Simulation summary

Compound, Space group, Functional, Calculated band gap [eV]
ThZrO4, P2/c, DD-r²SCANH with spin-orbit coupling, 6.8